Calculated properties

Compound	Space group	Theory	Computed band gap [eV]
HfMoGa	P4/nmm	HSE06 hybrid DFT	0.00